| Compound | Space group | Theory | Computed minimum direct band gap [eV] | experiment |
|---|---|---|---|---|
| rutile SnO2 | P4_2/mnm | revPBE+D3(BJ) | 0.560 | band gap 3.5 eV (approximate) |